Computed values

We ran r2SCAN on r2SCAN+rVV10 geometries on a surface Ir atom (bonded to 9 Ir, and to C of the adsorbate; 0.1 Å above the adsorbate-free surface's top heavy atom; one of 3 alike) beside intact adsorbed dicobalt hexacarbonyl tert-butylacetylene on clean Ir(111) (areal coverage of 0.63 per square nanometer) (remark: partly dissociated, with a bond stretched by over 18%; at best metastable, as a reacted form is lower) and found that its Bader effective charge of iridium in the ground state is 0.00 e and its Bader charge of Ir with the core hole (hole charge included) is -0.15 e. We ran r²SCAN on an O atom (bonded to 2 In, 1 Ga and 1 Zn; 3.94 Å from the defect) at an O vacancy with one H 2.2 Å away (charge -1; as H on metal; the missing O was bonded to 4 In; the metals nearest to the vacant site are In at 1.8 Å, In at 2.0 Å, In at 2.4 Å, In at 2.6 Å and In at 3.7 Å) in amorphous indium gallium zinc oxide with an atomic ratio of In:Ga:Zn = 3:1:1 (remark: not checked against measurements; a learned potential made the glass; it may ionize in a larger cell; metals trap two of the electrons, and in HSE06 such forms are almost never as stable as charge +1; without the cell's charged background, about 0.2 eV higher per unit of positive charge; with the core hole its sign may differ) and found that its initial-state oxygen 1s core-electron binding energy minus its mean value in the film without defects is -0.27 eV and its initial-state contribution to the O 1s binding energy shift, referenced to the same atom with no defect present is -0.11 eV. When an O atom (bonded to 1 Ga and 2 Zn; 3.24 Å from the defect) at an O vacancy (charge +2; the missing O was bonded to 1 Ga and 2 Zn; nearest metals Zn at 2.0 Å, Zn at 2.7 Å, Ga at 2.7 Å, Zn at 2.8 Å and Zn at 3.0 Å) in amorphous gallium zinc oxide with an atomic Ga:Zn ratio of 1:5 is calculated with HSE06 on r2SCAN geometries (remark: such values missed their lab check; a learned potential made the glass; includes a lasting rearrangement of the glass; the sign means little, as η is near 1), the ¹⁷O quadrupolar coupling constant C_Q is -3.99 MHz. We ran GGA-PBEsol on hexagonal SiC (P6<sub>3</sub>mc) (hexagonal wurtzite) and found that its a is 3.078 angstrom and its unit-cell edge length c is 5.051 angstrom. When P21/c-phase HfO<sub>2</sub> with 3.12% of the cation sites taken by Y and 1.56% of the anion sites taken by F (zero stress, one Hf<sub>31</sub>YO<sub>63</sub>F special quasirandom structure (SQS)) is calculated with HSE, the ⟨ε^S⟩, static relative permittivity is 16.8, the minimum principal static dielectric constant (clamped, constant strain) is 14.2, the second-largest principal static permittivity at constant strain is 17.3 and the ε<sub>max</sub>^S (static, largest principal value) is 18.9. When the band of the bend of SiH bonded to Ge and two Si (2 modes per cell) at the reacting site after the step SiH2* → SiH* + H* (bridging neighbouring atoms of two dimers in one row (Ge and Ge)) on otherwise clean Si(001)-(2×1) surface (lateral cell size 2.4 nm²) is calculated with GGA-PBEsol (remark: the product may have lower forms), the harmonic vibrational frequency (intensity-weighted average) is 585 cm^-1. We ran PBEsol on HSE06 geometries on As substituting for Ga in beta-Ga<sub>2</sub>O<sub>3</sub> (charge +1, spin 1/2, on the Ga site with 4 O at a mean 1.84 Å, about Cs symmetry, nucleus: Ga with 6 O at 1.91 to 2.10 Å, 3.52 Å from the atom with the most spin, mean of 2 alike) (remark: this charge is never the stable one) and found that its ⁶⁹Ga nuclear quadrupole coupling eQV_zz/h is 12.0 MHz and its site spin magnetisation (Voronoi-cell integration) is 0.005 electrons. We ran PBEsol on HSE06 geometries on the complex formed by Hf substituting for Al and Li substituting for Al in AlN (charge +1, spin 1, about Cs symmetry, nucleus: Al with 4 N at 1.87 to 1.89 Å, 1.89 Å from the atom with the most spin, mean of 2 alike, the lower in isotropic coupling's size of 2 such) and found that its ²⁷Al nuclear quadrupole coupling constant (NQCC) is 3.00 MHz and its site spin magnetisation (Voronoi-cell integration) is 0.001 electrons. When OH⁻ cleavage of Si-C in SiF<sub>3</sub>-CH<sub>2</sub>F(aq), a cluster model of a low-κ film as made or after plasma (microsolvated by 3 extra waters, 1 mol/L etchant, associative route) is calculated with r2SCAN-D4/SMD//B3LYP-D4 (remark: this method missed its lab check), the maximum Gibbs energy rise from the reactants or any minimum to a later transition state at 25 °C is 123.8 kJ mol⁻¹ and the log10 of the pseudo-first-order Eyring rate constant per bond in s⁻¹ at 25 °C and 1 mol/L etchant is -8.9. We ran rev-vdW-DF2 on HCOO adsorbed on Ru(0001) precovered with 4.9 C2H5 per nm² (1.02 nm² cell) (remark: the layer has a lower arrangement that the search missed; the search may have missed a lower arrangement of the layer) and found that its d(O_ads–Ru_surf), shortest is 2.14 angstrom, its O–C bond length in the adsorbate is 1.27 angstrom and its C–H bond length in the adsorbate is 1.11 angstrom. We ran harmonic transition-state theory on r2SCAN+rVV10//rev-vdW-DF2 on the reaction Ti(CH3)Cl3* + AlH3* → Ti(CH3)Cl2* + AlH3Cl* on Al-terminated Al3Ti(110) (remark: the same calculation in rev-vdW-DF2 missed its lab check on barriers) and found that its log10 of the forward rate coefficient in s⁻¹ per surface site at 200 °C, for unit coverages of the reactants is 5.2, its log10 of the forward rate coefficient in s⁻¹ per surface site at 300 °C, for unit coverages of the reactants is 6.6 and its log10 of the forward rate coefficient in s⁻¹ per surface site at 400 °C, for unit coverages of the reactants is 7.6. We ran r²SCAN on tetragonal TiO<sub>2</sub> (P4<sub>2</sub>/mnm) (rutile-type structure, uniaxial tension along [001], other stresses relaxed) (remark: past the first instability in r2SCAN) and found that its transverse strain ε_[100] under an applied tensile strain of 45% is -8.3 %. We ran B3LYP-D4/C-PCM with no outer waters on aqueous [As(C4H2O6)(OH)3]²⁻ (octahedral, singlet, ligand bound by 2 alcohol O and 1 carboxyl O; ligand, in any protonation state: L-tartrate) and found that its shortest bond length from As to the ligand's alcohol O is 1.866 Å, its longest bond length from As to the ligand's alcohol O is 1.873 Å, its distance from the As center to the coordinated carboxyl oxygen is 2.110 angstrom, its min. bond length (As-OH) is 1.796 angstrom and its max. arsenic–hydroxide bond length r(As–OH) is 1.809 angstrom. We ran r2SCAN ΔSCF on r2SCAN+rVV10 geometries on a surface Hf atom (bonded to 6 O, and to F of the adsorbate; 1.6 Å below the adsorbate-free surface's top heavy atom; one of 2 alike) beside intact adsorbed TaF5 on surface-hydroxylated m-HfO<sub>2</sub>(-111) (2.3 OH_t and 2.3 OH_br per nm²) (areal coverage of 0.76 per square nanometer) (remark: its lab check passed, but had no case like this; partly dissociated, with a bond stretched by over 18%; a bond of the surface opens; less sure for a transition metal in a compound) and found that its Hf 4f7/2 BE shift from the substrate signal is 0.40 eV, its initial-state contribution to the Hf 4f7/2 core-level shift relative to the substrate peak is 0.20 eV and its relaxation contribution to the Hf 4f7/2 chemical shift with respect to the substrate peak is 0.20 eV. When the reaction Zr* + F* + HI(g) → ZrI* + HF(g) at a top Zr atom (originally bonded to 6 F; already out on the surface, 6.4 Å from its lattice site) on fluorinated m-ZrO<sub>2</sub>(-111) with 18.0 F/nm² (1.33 nm² cell of a rebuilt version of the surface) is calculated with HSE06-D3(BJ)//r2SCAN+rVV10 (remark: not checked against measurements; the surface has many rebuilt forms, and lower ones may exist; the surface is metastable, as it has a lower form), the ligand uptake energy (negative = exothermic) is 0.17 eV. We ran rev-vdW-DF2 on the reaction CH2N* → HCN* + H* on Al-terminated D023-ZrAl3(110) (remark: this method missed its lab check) and found that its E<sub>a</sub> from the adsorbed reactant is 1.21 eV. We ran HISS on the complex formed by Ge at a substitutional site and Mg at a substitutional site in cubic C (Fd-3m) (spin-polarized, total moment 1 μB at charge state -1 and 0 μB at charge state -2) (remark: it has rearranged away from the named sites; the pair isn't bound at some charges; such values missed their lab check) and found that its PL FWHM (0 K, hole capture, initial charge -2) is 0.35 eV. When the complex formed by B substituting for Ga and Ca substituting for Ga in GaN (charge 0, spin 1/2, about Cs symmetry, nucleus: Ga with 4 N at 1.93 to 1.96 Å, 1.96 Å from the atom with the most spin) is calculated with DD-PBE0 on HSE06 geometries (remark: the isotropic part lacks core polarization), the isotropic hf interaction constant a of ⁶⁹Ga is -90.5 MHz and the ⁶⁹Ga anisotropic hyperfine parameter b (A∥ = a + 2b) is 3.00 MHz. We ran rev-vdW-DF2 on H<sub>2</sub>* splitting into 2 H* on Rh(111) precovered with 1.9 hfac per nm² (1.57 nm² cell, hfac: hexafluoroacetylacetonate) (remark: this method missed its lab check on clean surfaces' barriers) and found that its E<sub>a</sub> from the adsorbed reactant is 0.04 eV, its E<sub>a</sub> of the reverse step, with the products adsorbed apart as the reference is 0.51 eV and its E<sub>a</sub>,app (from the gas-phase reactant) is -0.40 eV. When the Ta vacancy at the ⟨100⟩ edge dislocation in Ta (Im-3m) (Burgers vector ⟨100⟩, line along ⟨011⟩, glide plane (011), one defect per 9.3 Å of line) is calculated with r2SCAN on PBEsol geometries (remark: this method missed its lab check), the E<sub>b</sub> to the dislocation, positive if attractive is 2.67 eV. When the recoil ejection of AlF2 from the surface of rearranged form of amorphous Al2O3 with F, then modified (O replaced by 2 F: 0.9 per nm²) (recoil: 15.64 eV to whole AlF<sub>2</sub>, direction: outward normal, Al-O bonds to surface: 2, depth of group's Al below highest atom: 1.32 Å, cell: 1.11 nm², temperature: 0 K, one trajectory) is calculated with r2SCAN molecular dynamics (remark: a learned potential made the glass), the E<sub>kin</sub>,⊥(AlF<sub>2</sub>) at t = 7.93 fs is 14.54 eV, the E<sub>kin</sub>,⊥(AlF<sub>2</sub>) at t = 16 fs is 12.73 eV, the E<sub>kin</sub>,⊥(AlF<sub>2</sub>) at t = 24.36 fs is 10.98 eV, the E<sub>kin</sub>,⊥(AlF<sub>2</sub>) at t = 33.17 fs is 9.33 eV, the E<sub>kin</sub>,⊥(AlF<sub>2</sub>) at t = 42.67 fs is 7.68 eV and the E<sub>kin</sub>,⊥(AlF<sub>2</sub>) at t = 55.31 fs is 5.55 eV. When an O atom (bonded to 2 In and 1 Zn; 3.60 Å from the defect) at an O vacancy holding one H (charge +1; as H on metal; the missing O was bonded to 2 In and 1 Ga; nearest metals In at 1.8 Å, In at 2.2 Å, Ga at 2.8 Å, In at 3.2 Å and In at 3.6 Å) in amorphous indium gallium zinc oxide with an atomic ratio of In:Ga:Zn = 10:1:1 is calculated with LAK on r2SCAN geometries (remark: such values missed their lab check; a learned potential made the glass), the ¹⁷O quadrupolar coupling constant C_Q is 3.90 MHz. When the reaction O-H* + O-Ti(C5Me5)(OMe)2* → (O)2Ti(C5Me5)(OMe)* + MeOH (later ligand exchange; following O-H* + Ti(C5Me5)(OMe)3 → O-Ti(C5Me5)(OMe)2* + MeOH; the grafted Ti is bonded to one O of the surface) on amorphous SiO<sub>2</sub> with a surface OH density of 4.1 nm⁻² (periodic cell with a 1.45 nm² cross section) is calculated with r2SCAN+rVV10 (remark: one patch of a glass that a learned potential made), the TS bond length of the new H-O bond is 1.05 angstrom, the TS bond length of the new Ti-O bond is 2.56 angstrom, the TS bond length of the scissile O-H bond is 1.43 angstrom and the TS bond length of the scissile Ti-O bond is 2.10 angstrom. When interstitial B at the coincidence interface of B20 CoSi(001) with N-terminated TiN(111) (one solute per 1.15 nm² of interface, lattice-matched at 6:15 surface cells with a 0° twist, mismatch strain of 1.5% and -2.4% taken up by TiN) is calculated with RPBE (remark: the same calculation in r2SCAN missed its lab check; an idealized interface, with no sites tried inside the TiN; the host has moments that may be an artifact; the interface was relaxed in a higher electronic state), the Δ(2γ_int) per solute atom in the Rice-Wang model, solute on the CoSi fracture surface (negative = embrittling) is 1.62 eV.